gaseous MnBr(CO)3⁻, doublet, anion of: bromotricarbonylmanganese by r2SCAN-D4//ωB97X-D3(BJ) => electronic energy of the S = 3/2 state relative to the S = 1/2 state 0.60 eV
the gas-phase dissociation SnCl4(NH3)⁺ → SnCl3(NH3) + Cl⁺ by ωB97M-V//ωB97X-D3(BJ) (remark: not checked against measurements) => energy of dissociation at 0 K 6.38 eV
adsorbed Ru cluster of size n = 3 on Ag(111), lowest-energy geometry found, no chemical reaction with the support by DFT (PBEsol) (remark: the same calculation in r2SCAN+rVV10 missed its lab check) => cluster binding energy per atom vs. separated adatoms on the surface (positive = bound) 1.74 eV, ΔE for detaching one adatom to infinite separation on the surface 2.75 eV, E_f/atom, referenced to the bulk metal 2.98 eV, binding energy per atom relative to free atoms (positive = bound) 4.79 eV
amorphous Ga-Zn-O with Ga:Zn = 2:1, Ga atom (neighbours O at 1.82, 1.84, 1.86 and 1.90 Å; nearest metal Zn at 2.82 Å; 3.23 Å from the defect) at an O vacancy (charge +1; the missing O was bonded to 2 Ga and 1 Zn; nearest metals Zn at 1.6 Å, Ga at 1.7 Å, Ga at 2.7 Å, Ga at 3.2 Å and Ga at 3.5 Å) by HSE06 on r2SCAN geometries (remark: a learned potential made the glass; this form is never the stable one in HSE06) => local s spin magnetization inside the PAW sphere -0.002 electrons, on-site p spin magnetisation within the PAW radius -0.002 electrons, d component of the site-projected spin magnetisation (PAW sphere) 0.000 electrons
bare Mo(110), Cl atom (bonded to 3 Mo of the surface; one of 3 alike) of reacted PCl3 (split into P (on Mo) and 3 × Cl (on Mo)), coverage 0.89 per nm² by PBEsol ΔSCF on r2SCAN+rVV10 geometries (remark: its lab check passed, but had no case like this; other products may be lower) => Cl 2p3/2 BE (vs. EF, one-point calibration to experiment) 199.41 eV
titanium monosilicide (Pnma), F_i defect, p(F2) = 1 bar, compound formation neglected by r2SCAN meta-GGA (remark: not checked against measurements; beyond the dilute limit, so only a formal value) => log₁₀ solubility of F (F/host atomic ratio) at 100 °C 2.6, log₁₀ solubility of F (F/host atomic ratio) at 400 °C -0.7
monoclinic gallium sesquioxide, C_O defect, 3-fold Ga-coordinated O site, mean distance 1.91 Å, total magnetic moment 0 μB for q = +4 and 1 μB for q = +3, metastable configuration for q = +4 by HSE06 hybrid DFT (remark: it has rearranged away from the named sites; one charge is never the lowest (negative U); an unsure charge correction; the host also self-traps holes; such energies were too low in their lab check) => vertical emission energy for radiative capture of a hole by the defect in charge state +3 0.66 eV, vertical photoionization energy for hole emission from charge state +4 3.69 eV
InGaZnO4 (P2/m), interstitial Ga, Ga and Zn ordered in rows, charge +2, spin 1/2, about Cs symmetry, nucleus: Ga with 4 O at 1.86 to 1.93 Å and 1 In at 2.47 Å, part of the defect, 2.47 Å from the atom with the most spin by DD-PBE0 on HSE06 geometries (remark: this charge is never the stable one; the isotropic part lacks core polarization) => gallium-69 contact hyperfine constant 1021 MHz, anisotropic part (A∥ − a_iso)/2 of the ⁶⁹Ga hyperfine interaction 41.9 MHz
GeAsSe (Pnna), Ni_i defect, dopant-favourable growth limit, μ_Ni − μ_Ni(elemental) = -0.64 eV by r2SCAN+rVV10 with HSE06 band edges (remark: a lower state may be missing; not checked against measurements) => defect formation energy ΔHD,q (q = +2, EF = EV) 0.34 eV, defect formation energy ΔHD,q (q = +1, EF = EV) 0.56 eV, defect formation energy ΔHD,q (q = 0, EF = EV) 1.46 eV, formation energy ΔEf with the Fermi level at the center of the bandgap 1.46 eV
gaseous SbHBr2, name: dibromohydridoantimony by binary-encounter-Bethe (BEB) theory on Hartree-Fock orbitals with an ωB97M-V threshold (remark: not checked against measurements) => electron-impact total ionization cross section (TICS) at 10 eV 0.0446 Å², electron-impact total ionization cross section (TICS) at 12 eV 0.680 Å², electron-impact total ionization cross section (TICS) at 15 eV 2.87 Å², electron-impact total ionization cross section (TICS) at 20 eV 6.25 Å², electron-impact total ionization cross section (TICS) at 30 eV 10.2 Å², electron-impact total ionization cross section (TICS) at 50 eV 12.6 Å²
zb-AlN:Ca,Hf with Ca on 8.33% and Hf on 8.33% of cation sites, fully relaxed, single Al40Ca4Hf4N48 SQS by r2SCAN+rVV10 => mean net Bader charge of Al 2.48 e, mean net Bader charge of Hf 2.29 e, mean net Bader charge of Ca 1.43 e, mean net Bader charge of N -2.38 e
amorphous HfO2, reaction Hf-O + H2O → Hf-OH + H-O of one molecule with one Hf-O bond, at one 2.21 Å bond picked as typical, with the attacked Hf bonded to 6 O, and the leaving O to 4 Hf at angles of 92°, 97° and 121° to the bond by r2SCAN+rVV10 (remark: barely checked against measurements; a learned potential made the glass; other bonds change too; probably about 0.2 eV too low, to judge by coupled cluster on molecules; the search is unsure in glasses with a metal) => E(TS) − E(free molecule) − E(empty glass) 1.32 eV, energy barrier relative to the most stable pre-reaction complex at the bond 0.47 eV
gas-phase DEA pathway from MoCl5(SH) to the fragment anion SH⁻ and its neutral counterpart MoCl5 by B2GP-PLYP-D3(BJ)//ωB97X-D3(BJ) (remark: not checked against measurements) => thermochemical threshold Eth(0 K) -1.02 eV
perovskite-phase SrTiO3, (110) film at -3% biaxial strain, space group Imm2 by r2SCAN+rVV10 (remark: not checked against measurements) => average Sr bond length 2.680 angstrom, minimum bond length around Sr 2.536 angstrom, effective coordination number (ECoN) of Sr 11.0, largest deviation of Sr from its ideal lattice site 0.03 angstrom, average Ti bond length 1.931 angstrom, minimum bond length around Ti 1.905 angstrom
zirconium(III) nitride (Fm-3m), Ta_i defect by RPBE on r2SCAN geometries (remark: not checked against measurements) => impurity formation energy of Ta with μ_Ta = E_bulk(Ta) 10.32 eV
slab model of the orthorhombic Pbcn Hf0.5Zr0.5O2 (110) surface (free-standing, 3 cation layers), bare slab with cations ordered in alternating Hf and Zr planes, Miller indices for a 5.0 × 5.7 × 5.2 Å cell by one-shot HSE06 on r2SCAN+rVV10 orbitals and geometries (remark: this method missed its lab check; the k-mesh can miss a band edge) => ionisation potential from the bulk valence band maximum averaged over the two faces 7.69 eV
zinc-blende aluminum monophosphide, Sn_P defect by DD-RSH-CAM (remark: a charge may not be stable; this method missed its lab check) => charge-state transition level (2+/+) referenced to the VBM 0.21 eV, charge-state transition level (2+/+) under the CBM 2.28 eV
Ir(111) surface with a 1/4 ML (2×2) oxygen overlayer in fcc hollow sites, C atom (in CH3AlCl; bonded to 3 H and Al, and to Ir of the surface) of reacted AlMe2Cl (split into CH3AlCl (on Ir and O) and CH3 (on O)), adsorbate coverage of 0.98 per nm² by RPBE ΔSCF on r2SCAN+rVV10 geometries (remark: its lab check passed, but had no case like this; other products may be lower) => C 1s BE (vs. EF, one-point calibration to experiment) 283.64 eV
gas-phase dissociative ionization e⁻ + EtCOOH → CH2C(O)OH⁺ (rearranged) + CH3 + 2 e⁻, parent molecule: propionic acid by CCSD(T)//ωB97X-D3(BJ) => thermochemical threshold Eth(0 K) 11.81 eV
YPt2Si2 (I4/mmm), r2SCAN-optimized geometry by r2SCAN with spin–orbit coupling + Boltzmann transport with a constant mean free path (remark: the same calculation in r2SCAN missed its lab check) => weak-field ordinary Hall coefficient at 295 K with the magnetic field along the a axis 2.06 ×10⁻¹⁰ m³/C, low-field ordinary Hall coeff. (295 K, B ∥ c, n-type negative) -0.084 ×10⁻¹⁰ m³/C, ordinary RH at 295 K (low-field limit, directional average, negative if electron-like) 1.34 ×10⁻¹⁰ m³/C
3C-carborundum, Fe_i defect, uncharged, 2 unpaired e⁻ by PBEsol (partly with r2SCAN force constants) + T-matrix and Boltzmann transport (remark: the same calculation in r2SCAN missed its lab check; leaves out scattering by the defect's spin or reorientation; may not be converged in the phonon mesh; from a small supercell, whose images affect the defect strongly; the force constants are rough) => lattice thermal conductivity κL (300 K, 1e17 defects/cm³) 481 W/(m K), lattice thermal conductivity at 300 K for a defect concentration of 1 × 10¹⁸ cm⁻³ 462 W/(m K), phononic thermal conductivity at 300 K with 1 × 10¹⁹ defects per cubic centimetre 365 W/(m K), phonon thermal conductivity at 300 K and a defect density of 1 × 10²⁰ cm⁻³ 191 W/(m K)
(110)-stacked superlattice of SrO and BaO, both in the sodium chloride structure, alternating 1 and 1 cation planes, zero stress by HSE06 on r2SCAN+rVV10 geometries (remark: not checked against measurements) => energy relative to 0.5 rock-salt SrO + 0.5 rock-salt BaO 96.7 meV per formula unit
CBr + H⁺ dissociation channel of isolated CHBr⁺ by ωB97M-V//ωB97X-D3(BJ) (remark: not checked against measurements) => energy of dissociation at 0 K 7.91 eV
alpha-quartz silicon(IV) oxide, C_Si defect, spin-1/2 center with charge +1 and roughly C1 symmetry by r2SCAN on HSE06 geometries => integrated spin density summed over all C sites 0.00 electrons, integrated spin density summed over all O sites 1.01 electrons, integrated spin density summed over all Si sites -0.01 electrons
adsorbed CH3CCHCCH2 on Al/Ir-terminated IrAl(110) by RPBE//rev-vdW-DF2 (remark: the same calculation in rev-vdW-DF2 missed its lab check) => formation energy relative to CH4(g) and H2(g) 6.37 eV
Ga vacancy near the interface of Al2O3 on GaN(0001), 6.1 Å deep in GaN from interface 1, the Ga-polar (0001) face of GaN in contact with Al2O3, 4-fold N coordinated by HSE06 hybrid DFT (remark: one site in one model; the defect moves or rebonds away from this site; not converged with the cell's size; a broken-symmetry spin state; this method missed its lab check) => spacing of the (q/q−1) and (q+1/q) charge transition levels, U_eff = ε(q/q−1) − ε(q+1/q), at q = +2 0.32 eV, spacing of the (q/q−1) and (q+1/q) charge transition levels, U_eff = ε(q/q−1) − ε(q+1/q), at q = +1 -0.60 eV
gallium mononitride, F_i defect, charge +1, C1 symmetry, local vibrational mode: the highest of 2, mainly a stretch of N-F by PBEsol at r2SCAN's lattice (remark: may lie within the host's longitudinal optical band) => harmonic frequency 748 cm⁻¹
initially bare wurtzite ZnO(10-10) slab with 1.5 adsorbed HCl per nm², 1.34 nm^2 surface supercell by r2SCAN+rVV10 (remark: from a provisional projection) => H-O ICOHP (avg.), added H attached to 1 O -9.07 eV, ICOBI-derived mean bond order of H–O bonds formed by added H having 1 O in the first coordination shell 0.72
amorphous In-Zn oxide (In:Zn = 1:3), O atom (bonded to 2 In and 2 Zn; 3.01 Å from the defect) at an O vacancy holding two H (charge 0; as two H on metals; the missing O was bonded to 1 In and 3 Zn; nearest metals Zn at 2.1 Å, Zn at 2.1 Å, Zn at 2.3 Å, In at 2.3 Å and Zn at 3.2 Å) by LAK on r2SCAN geometries (remark: such values missed their lab check; a learned potential made the glass) => ¹⁷O quadrupolar coupling constant C_Q 3.35 MHz
bare W(110), MoCl5 adsorbed on a full inhibitor layer of pyridine (bound by pyridine → C5H4N* + ½ H2; 4.7 per nm²), less one molecule per cell,, 1.48 nm² cell by transition-state theory on rev-vdW-DF2//r2SCAN+rVV10 (remark: not checked against measurements; the inhibitors move aside, over an unknown barrier; with estimated vibrations) => activation energy for molecular desorption from the Arrhenius equation at 400 °C 4.10 eV, log10 k_des (k_des in s⁻¹) for desorption of the intact molecule at 250 °C -20.8, log10 k_des (k_des in s⁻¹) for desorption of the intact molecule at 400 °C -12.0, log10 k_des (k_des in s⁻¹) for desorption of the intact molecule at 550 °C -6.4
gas-phase dissociative electron attachment e⁻ + Ta(NtBu)H → Ta(NtBu)⁻ + H by r2SCAN-D4//ωB97X-D3(BJ) (remark: not checked against measurements; a ground state's spin is unsure; lacks the spin-orbit correction) => thermochemical threshold Eth(0 K) 2.18 eV
Ru(0001) with an adatom, reaction Ru(hfac)2* → Ru(hfac)2(g) at the added Ru atom (originally bonded to 3 Ru), 1.57 nm² cell by rev-vdW-DF2//r2SCAN+rVV10 (remark: not checked against measurements) => energy required for desorption of the etch product 4.85 eV